Computed values

When YScO3 (yttrium scandate) in Pnma, #62 is calculated with r2SCAN meta-GGA, the total magnetic moment per atom is 0.00 μB/atom.

We ran r2SCAN meta-GGA on Hf5NiAl3 in P63/mcm and found that its total magnetic moment per atom is 0.20 μB/atom.